Simulation summary

formula, symmetry, theory, remark, result
Fe2As3Se, Pm, DFT-r2SCAN, -, magnetisation μ0M 0.017 T; spin polarization P at the Fermi energy 19 %
orthorhombic rubidium potassium lithium iodide (RbK₂LiI₄), Cmcm, r2SCAN+rVV10, -, Vzz at the Rb nucleus -0.71 ×10²¹ V/m²; asymmetry parameter of the electric field gradient at Rb 0.62; Rb NQCC (absolute value) 2.31 MHz; highest Rb NQR frequency 1.23 MHz; Vzz at the K nucleus 0.56 ×10²¹ V/m²; asymmetry parameter of the electric field gradient at K 0.24
sanguite (KCuCl3), P21/c, DFT-HSE06, -, theoretical smallest valence-to-conduction band separation at the same k-point 3.00 eV
tetragonal potassium cobalt titanium oxide (KCoTiO₄), I4̄, DFT-HSE06, -, theoretical smallest valence-to-conduction band separation at the same k-point 2.86 eV
monoclinic potassium calcium nickel chloride (KCaNiCl₆), C2, r2SCAN+U+rVV10, -, ΔE to next VB (same spin) 0.07 eV
tetragonal Sc₃Rh₂Al intermetallic, P4/mmm, DFT-r2SCAN, -, number of electrons in occupied 3d states per Sc atom 1.8; occupied Sc 3d band center relative to the Fermi level -2.42 eV; number of electrons in occupied 4d states per Rh atom 8.4; occupied Rh 4d band center relative to the Fermi level -2.94 eV; number of electrons in occupied 3p states per Al atom 2.5; occupied Al 3p band center relative to the Fermi level -2.55 eV
Ba3Ga2Al3, P63/mmc, DFT-r2SCAN, "metallic, and in good metals electrons carry most of the heat", "κel at 300 K from the Wiedemann–Franz relation 7.7 W m⁻¹ K⁻¹; bulk-to-shear modulus ratio 1.65; longitudinal sound velocity 3.87 km s⁻¹; transverse elastic wave velocity vt 2.24 km s⁻¹; average sound velocity 2.48 km s⁻¹; Debye characteristic temperature 243 K; κL,min 0.50 W m⁻¹ K⁻¹"
rhombohedral silver nickel fluoride (Ag₆NiF₈), R3̄, r2SCAN+U, -, magnetization M 0.13 μ_B/atom
RbCd4As3, R-3m, DFT-HSE06, -, theoretical smallest valence-to-conduction band separation at the same k-point 0.06 eV; theoretical E_gap with SO coupling 0.00 eV
KLiZrSe3, P21/m, r2SCAN+rVV10, -, volume 25.6 Å3/atom
tetragonal Pd₁₄PtZn intermetallic, P4/mmm, DFT-r2SCAN, -, magnetization M 0.32 μ_B/atom
triclinic BaC₂O₄, P1̄, DFT-r2SCAN, -, "bulk-to-shear modulus ratio 2.64; longitudinal sound velocity 4.08 km s⁻¹; transverse elastic wave velocity vt 2.05 km s⁻¹; average sound velocity 2.30 km s⁻¹; Debye characteristic temperature 286 K; κL,min 0.80 W m⁻¹ K⁻¹"
Rb2MoO4, Pnma, DFT-r2SCAN, -, average QTAIM charge of Rb 0.88 e; average QTAIM charge of Mo 2.64 e; average QTAIM charge of O -1.10 e
monoclinic Mg₃Zn₅Ga₂ intermetallic, C2/c, DFT-r2SCAN, -, bulk resistivity times mean free path along the axis where the product is largest 18.6 ×10⁻¹⁶ Ω m²
BaMgSiO4, P63, DFT-r2SCAN, -, electron effective mass in the ab plane 0.47 m₀; effective electron mass in the c direction 0.51 m₀
Ca3LaAl8, P3m1, DFT-r2SCAN, -, Im ε_inter at ħω = 3 eV 14; Im ε_inter at ħω = 5 eV 5.5
orthorhombic strontium yttrium gallium telluride (Sr₂YGaTe₅), Cmc2₁, r2SCAN+rVV10, -, number of electrons in occupied 5p states per Te atom 4.8; DOS-weighted average of E − E_VBM over occupied Te 5p states -1.88 eV
monoclinic rubidium mercury fluoride (RbHg₂F₈), C2/m, DFT-HSE06, -, theoretical energy gap 0.00 eV
tetragonal CuAg₇ intermetallic, P4/mmm, DFT-r2SCAN, -, bulk modulus B0 108 GPa
C10H22Cl4N2Pd, P21/c, r2SCAN+rVV10, -, effective electron mass in the c direction 10 m₀; electron effective mass along b 14 m₀; me* along a 48 m₀
monoclinic Cu₂In₂SeS₃, C2, DFT-r2SCAN, -, energy separation between the two highest valence bands 0.01 eV
rhombohedral C₁₂H₁₈MoN₆O₃, R3̄, r2SCAN+rVV10, -, C11 24.2 GPa; C12 7.1 GPa; C13 18.1 GPa; C33 32.0 GPa; C44 10.5 GPa; C14 2.5 GPa
orthorhombic barium calcium magnesium selenide (BaCa₂MgSe₄), Cmcm, r2SCAN+rVV10, -, energy separation between the two highest valence bands 0.02 eV
cubic PdS₂, -, DFT-r2SCAN, elastically unstable, C11 84.9 GPa; C12 111 GPa; C44 36.0 GPa